Simulation summary

With harmonic transition-state theory on optB88-vdW//rev-vdW-DF2, we obtain for the reaction Al(CH3)F* → Al(CH3)* + F* on Al/Rh-terminated RhAl(110) precovered with 6.9 Al(CH3) per nm² (A = 1.01 nm²) (remark: the same calculation in rev-vdW-DF2 missed its lab check on clean surfaces' barriers; the surface itself rearranges; the layer rearranges into a higher form than its reference, and a lower one may exist; the saddle has no imaginary mode on a rigid slab) a log₁₀(k_−1/s⁻¹), reverse step, per site with θ = 1 for each reacting adsorbate, T = 300 °C of 2.0.
Calculations on a normal Hf-O bond at the orthorhombic Hf0.5Zr0.5O2(100)/amorphous Al2O3 interface (0.0 Å into the amorphous Al2O3 from interface 1, total charge 0, reaction: among the atoms of Hf-O + H2O, a step that breaks Al-O, Al-O, Al-O and O-H and forms Zr-O, Hf-O, Al-O, Al-O, Al-O and O-H) with RPBE (remark: one path at one site in one model; not checked against measurements) yield an energy of the initial state with respect to the neutral site plus free H2O of 0.54 eV and a FS energy referenced to the separated reactants, neutral site and gas-phase H2O of 0.90 eV.
Calculations on antipolar orthorhombic (Pbca) HfO2 co-doped with 3.12 cat.% Mg and 6.25 cat.% Nb (no applied stress, one SQS realization with cell contents Hf29Nb2MgO64) with r2SCAN+rVV10 (remark: not checked against measurements) yield a computed bandgap (counting any defect levels) of 3.55 eV.
Calculations on the aqueous conversion of [Cu(NH3)4(H2O)]³⁺ (square pyramidal, singlet) to [Cu(NH3)4(H2O)2]³⁺ (octahedral, singlet) (balanced by liquid water) with ωB97M-V/SMD//B3LYP-D4 with no outer waters (remark: not checked against measurements) yield a ΔG⦵ at 25 °C of -5.7 kJ mol⁻¹.
With r²SCAN, we obtain for Sb on Si's site next to Se on Si's site in diamond cubic Si (space group Fd-3m) (in its lowest form at each charge) a defect relaxation volume for q = 0 of 15.3 Å^3, a rate of change of formation energy with (001) in-plane biaxial tensile strain at charge 0 of -117 meV/%, a strain derivative of the defect formation energy for uniaxial stress along [110] (tensile strain positive), charge state 0, minimum over defect orientations of -82 meV/% and a maximum ∂E_form/∂ε over orientations, uniaxial tension along [110] with lateral relaxation, charge state 0 of -28 meV/%.
Calculations on the etch step (*Si)GeF3 + HF(g) + H2O(g) → *SiH + GeF4(g) + H2O(g) (HF breaking the last Ge-Si back bond, with H2O as the proton's relay; once the site has reacted with 2 HF) on H-terminated Si0.5Ge0.5(100)-(2×1) with one H per dimer atom (Ge site with initial Ge-F bond lengths of 1.73, 1.75 and 1.75 Å and Ge-Si of 2.39 Å, cleavage of the 2.39 Å bond, 1.22 nm² surface cell) with r2SCAN+rVV10 (remark: this method missed its lab check on barriers; a lower path may exist; may include the relief of strain in an etched pit; one random arrangement of the alloy) yield a transition-state energy relative to the adsorbed products of 1.92 eV.
Calculations on La/Na co-substituted Sr5Ti4O13 (Ruddlesden-Popper phase, 2 La and 2 Na replacing Sr in 2 f.u.) (lowest-energy configuration found, zero stress, SG P1, ideal RP-cell axes a ≤ b) with PBEsol on r2SCAN+rVV10 geometries (remark: this method missed its lab check; its symmetry isn't settled) yield an ion-clamped dielectric constant in the a direction of 5.72, a bb component of the electronic dielectric tensor of 5.72 and an optical-frequency dielectric constant for E ∥ c of 5.18.
With r2SCAN with a full core hole, we obtain for an O atom (neighbours Zn at 1.90 Å (which has 4 O), Zn at 1.94 Å (3 O), Zn at 2.01 Å (4 O), Zn at 2.06 Å (3 O); 2.82 Å from the defect) at an O vacancy (charge 0; the missing O was bonded to 4 Zn; nearest metals Zn at 1.5 Å, Zn at 1.7 Å, Zn at 2.0 Å, Zn at 2.1 Å and Zn at 2.8 Å) in amorphous Ga-Zn-O with Ga:Zn = 1:5 (remark: such values missed their lab check; a learned potential made the glass) an O K-edge onset energy relative to that of the same atom in the defect-free cell of -0.26 eV and a shift in the center of gravity of the O K-edge absorption relative to the same atom without the defect of 0.00 eV.
With DD-r2SCAN, we obtain for C on O's site next to a vacancy of O in monoclinic HfO2 (space group P21/c) (on the O site with 4 Hf neighbours at a mean 2.20 Å and the O site with 3 Hf neighbours at a mean 2.08 Å, net spin 0 μB at charge +2 and 1 μB at charge +1, in a metastable form at charge +1) (remark: it has rearranged away from the named sites; one charge is never the lowest (negative U); the host also self-traps holes; such values missed their lab check) an Eem for hole capture at q = +1 (vertical, if radiative) of 3.47 eV and a vertical absorption energy for exciting a valence band electron to the defect at charge +2 of 6.11 eV.
With RPBE//rev-vdW-DF2, we obtain for adsorbed SiH2Cl2 on Me-amd-precovered (1.9 nm⁻²) Ni/Si-terminated NiSi(111) (1.54 nm² cell, Me-amd: N,N'-dimethylacetamidinate) (remark: the same calculation in rev-vdW-DF2 missed its lab check on clean surfaces; an adsorbed state may be short-lived; the search may have missed a lower arrangement of the layer; the clean surface's cell may differ in width) a weakening of adsorption relative to the clean surface (positive if weaker) of -0.13 eV.
Calculations on an In atom (bonded to 6 O; 3.54 Å from the defect) at an O vacancy (charge 0; the missing O was bonded to 4 In; nearest metals In at 1.8 Å, In at 1.9 Å, In at 2.2 Å, In at 2.9 Å and In at 3.5 Å) in amorphous In2O3 with LAK on r2SCAN geometries (remark: such values missed their lab check, which had only other elements; a learned potential made the glass; it may ionize in a larger cell) yield a ¹¹⁵In nuclear quadrupole coupling constant (C_Q) of 278 MHz.
With rev-vdW-DF2, we obtain for OH adsorbed on Rh(211) precovered with 2.8 CH2CHCH2 per nm² (1.07 nm² cell) (remark: this method missed its lab check on clean surfaces) a formation energy w.r.t. H2O(g) + H2(g) of -0.25 eV and a weakening of adsorption relative to the clean surface (positive if weaker) of 0.33 eV.